At the r²SCAN level, a (010) slab of InAlN₂ (Pna2₁) (6.6 Å film) shows an ionisation energy of 5.66 eV.